{"compound": "CsI4", "space_group": "P21/c", "system": "(001) surface, 15.3 Å film", "method": "r²SCAN", "surface energy per unit area [J/m^2]": 0.08}
{"compound": "TiRu3Al2 (10-10) surface", "space_group": "P-3m1, trigonal", "system": "11.1 Å film", "method": "GGA-PBEsol", "surface energy per unit area [J/m^2]": 2.85}
{"compound": "YNiAl4Ge2", "space_group": "R-3m", "system": "(11-20) surface, 6.1 Å film", "method": "r²SCAN", "surface energy per unit area [J/m^2]": 1.39}
{"compound": "V2O3 (100) surface", "space_group": "C2/m, monoclinic", "system": "9.9 Å film", "method": "LDA", "remark": "doubtful: it includes the strain energy of another functional's geometry", "surface energy per unit area [J/m^2]": 1.15}
{"compound": "MoPtNi2 (100) surface", "space_group": "I4/mmm, tetragonal", "system": "7.5 Å film", "method": "GGA-PBEsol", "surface energy per unit area [J/m^2]": 2.70}
{"compound": "BaNiSb (110) surface", "space_group": "P213, cubic", "system": "9.7 Å film", "method": "HSE", "remark": "doubtful: it includes the strain energy of another functional's geometry", "surface energy per unit area [J/m^2]": 0.60}
{"compound": "Ti4InGeN2", "space_group": "P-6m2", "system": "(11-20) surface, 6.0 Å film", "method": "HSE", "remark": "doubtful: it includes the strain energy of another functional's geometry", "surface energy per unit area [J/m^2]": 1.87}
{"compound": "Sc2Hf3N4 (10-10) surface", "space_group": "P-3m1, trigonal", "system": "8.3 Å film", "method": "PET-MAD-S 1.6 (machine-learned potential)", "surface energy per unit area [J/m^2]": 2.84}
{"compound": "SrMgGe3", "space_group": "Cmcm", "system": "(110) surface, 8.5 Å film", "method": "HSE", "remark": "doubtful: it includes the strain energy of another functional's geometry", "surface energy per unit area [J/m^2]": 0.75}
{"compound": "Hf2WTiO8", "space_group": "Cmm2", "system": "(010) surface, 10.1 Å film", "method": "HSE", "remark": "doubtful: it includes the strain energy of another functional's geometry", "surface energy per unit area [J/m^2]": 0.77}
{"compound": "Pt3Ag2", "space_group": "P-3m1", "system": "(10-10) surface, 9.5 Å film", "method": "HSE", "remark": "doubtful: it includes the strain energy of another functional's geometry", "surface energy per unit area [J/m^2]": 1.56}
{"compound": "Ti6Co7 (10-11) surface", "space_group": "R-3m, rhombohedral", "system": "8.1 Å film", "method": "r²SCAN", "remark": "doubtful", "surface energy per unit area [J/m^2]": 2.53}